First-principles data

Cs2AgCrCl6 (cesium silver chromium chloride) in #164, neutral Cs self-interstitial, supercell size: 30 atoms by DFT-PBE -> largest shift of a host atom 0.984 Å
TaMoN2 in P3m1, neutral H interstitial, 32-atom cell by DFT-PBEsol -> largest shift of a host atom 0.072 Å
Ti4HgPbC2 (titanium mercury lead carbide) in #187, neutral Ti self-interstitial, supercell size: 32 atoms by DFT-PBEsol -> largest shift of a host atom 0.459 Å
Hf3Ge2 (hafnium germanide) in #127, neutral N interstitial, supercell size: 30 atoms by DFT (r2SCAN) -> largest shift of a host atom 0.208 Å
marcasite FeTe2, neutral Te self-interstitial, supercell size: 24 atoms by DFT-PBE -> largest shift of a host atom 2.449 Å
AlAsGa5Sb5 in #25, neutral Ga self-interstitial, supercell size: 24 atoms by DFT-PBEsol -> largest shift of a host atom 0.145 Å
Sn3SiO8 in Cmmm, neutral O interstitial, 24-atom cell by DFT-PBEsol -> largest shift of a host atom 0.896 Å
AlAsB2Sb2 in #156, neutral Sb-on-As antisite defect, supercell size: 24 atoms by DFT-PBEsol -> largest shift of a host atom 0.148 Å
Cu, neutral Cu self-interstitial, supercell size: 27 atoms by DFT-PBEsol -> largest shift of a host atom 0.336 Å
ordered Ga0.5Al0.5P in #160, neutral Ga self-interstitial, supercell size: 28 atoms by DFT-PBEsol -> largest shift of a host atom 0.139 Å
MoIr3 in Pm-3m, neutral H interstitial, 32-atom cell by DFT-PBEsol -> largest shift of a host atom 0.076 Å
C2SiTa4Zn in #187, neutral Ta self-interstitial, supercell size: 32 atoms by DFT-PBEsol -> largest shift of a host atom 1.856 Å
Al5As2P2Sb in #44, neutral Sb self-interstitial, supercell size: 30 atoms by DFT (r2SCAN) -> largest shift of a host atom 1.102 Å
In2ScGaO6 in R3, neutral In interstitial, 40-atom cell by DFT-PBEsol -> largest shift of a host atom 0.672 Å
FeCo2NiB4 (iron cobalt nickel boride) in #38, neutral N interstitial, supercell size: 24 atoms by DFT (r2SCAN) -> largest shift of a host atom 0.245 Å
W3MoO12 in Pmm2, neutral H interstitial, 32-atom cell by DFT-PBE (remark: doubtful: the cells may differ in a second way, such as a distortion that only some of them made, so their differences needn't come from the stated change) -> largest shift of a host atom 0.130 Å
rock salt HfN in #225, neutral N self-interstitial, supercell size: 32 atoms by DFT (LDA) -> largest shift of a host atom 0.302 Å
BiGe2SbTe5 in #160, neutral F interstitial, supercell size: 36 atoms by r2SCAN+rVV10 -> largest shift of a host atom 1.215 Å
Cd3S2Se in #156, neutral S self-interstitial, supercell size: 36 atoms by DFT-PBEsol -> largest shift of a host atom 1.139 Å
marcasite-type RuSb2, neutral N interstitial, supercell size: 24 atoms by DFT-PBE -> largest shift of a host atom 0.276 Å
C2N3Nb3W2 in #156, neutral O interstitial, supercell size: 40 atoms by DFT-PBE -> largest shift of a host atom 0.692 Å
MnS (manganese sulfide) in #119, neutral S self-interstitial, supercell size: 32 atoms by DFT (r2SCAN) -> largest shift of a host atom 0.437 Å
alpha-cristobalite SiO2 in P41212, neutral Cu interstitial, 24-atom cell by DFT-PBEsol -> largest shift of a host atom 0.056 Å
Zr2N in P42/mnm, neutral O interstitial, 24-atom cell by DFT-PBEsol -> largest shift of a host atom 0.209 Å
Be-Re-Ga compound Be4ReGa in #216, neutral H interstitial, supercell size: 24 atoms by DFT-PBEsol -> largest shift of a host atom 0.151 Å
Ba2GeSi in Amm2, neutral Ba interstitial, 28-atom cell by DFT-PBEsol -> largest shift of a host atom 0.469 Å
Cl2INa3 in #164, neutral H interstitial, 24-atom supercell, +2.4% in-plane biaxial strain, (0001)-oriented in the ordered crystal's frame by DFT-PBE -> largest shift of a host atom 0.151 Å
HfS3SeTa in #156, neutral H interstitial, supercell size: 24 atoms by PBE+D3(BJ) -> largest shift of a host atom 0.302 Å
AsGa3InP3 in #1, neutral In self-interstitial, supercell size: 32 atoms by DFT (r2SCAN) -> largest shift of a host atom 1.680 Å
ZrMoPt4Si6 in Pm, neutral Pt interstitial, 24-atom cell by DFT-PBEsol -> largest shift of a host atom 0.522 Å
GaIn3Se3Te in #156, neutral Ga self-interstitial, supercell size: 32 atoms by PBE+D3(BJ) -> largest shift of a host atom 0.191 Å
BGaP2 in #160, neutral Cu interstitial, 28-atom supercell under +1% (0001) biaxial strain ({111} of the parent cubic lattice) by DFT-PBE -> largest shift of a host atom 0.477 Å